Simulation summary

1. GaCs4I5 [I4]: AM05 (remark: doubtful: it includes the strain energy of another functional's geometry) formation energy -1.33 eV per atom
2. V2GaAlO8 [C2/m]: GGA-PBEsol formation energy -2.42 eV per atom